{"compound": "low quartz (SiO2)", "system": "P_O, charge +1, spin 1, about C1 symmetry, nucleus: O with 2 Si at 1.62 to 1.63 Å, 2.87 Å from the atom with the most spin", "method": "HSE06", "remark": "the ground state is unsure", "site-projected net spin of p character (PAW sphere) [electrons]": 0.037}
{"compound": "theta-CuGa2", "system": "r2SCAN structure", "method": "r²SCAN with spin–orbit coupling + Boltzmann transport with a constant mean free path", "remark": "not checked against measurements", "transverse Lorentz-force magnetoresistance Δρ/ρ (mean over three axes, B × MFP = 100 T nm) [%]": 0.83, "transverse Lorentz-force magnetoresistance Δρ/ρ (mean over three axes, B × MFP = 1000 T nm) [%]": 32, "orbital Δρ/ρ (B ∥ I, three-axis average, Bℓ = 100 T nm) [%]": 0.31, "orbital Δρ/ρ (B ∥ I, three-axis average, Bℓ = 1000 T nm) [%]": 11}
{"compound": "elementary step HCOOH* → COOH* + H* on F-covered Mo(110) with 7.1 preadsorbed F atoms per nm²", "system": "1.12 nm² cell", "method": "rev-vdW-DF2", "remark": "the barrier may be too high, as the path starts above the reactants' lowest state; the layer rearranges into a higher form than its reference, and a lower one may exist", "C-H bond length in the transition state (breaking bond) [angstrom]": 1.44, "magnitude of the TS imaginary frequency with the slab atoms held fixed [cm-1]": 544, "net Bader charge of the adsorbate at the transition state [e]": -0.82, "change in forward activation energy on including zero-point energy [eV]": -0.14}
{"compound": "the Al vacancy on Al-terminated A15 Mo3Al(110)", "system": "ideal cut, lowest-energy termination", "method": "PBEsol", "remark": "the same calculation in r2SCAN missed its lab check on pure metals' adatoms; this ideal face wouldn't be stable in equilibrium", "barrier height for migration along the [001] direction [eV]": 2.11, "E_f + Em, diffusion ∥ [001], stoichiometric, 300 °C [eV]": 3.53, "activation energy for migration across [001] [eV]": 2.12, "Arrhenius activation energy for diffusion (formation + migration) at right angles to [001], stoichiometric material at 300 °C [eV]": 3.54}